First-principles data

SevenNet-l3i5 (machine-learned potential) predicts that a (110)-oriented surface of Ta5W3 (space group P4/mmm) (9.1 Å thick film) has a specific surface energy of 2.4 J/m^2.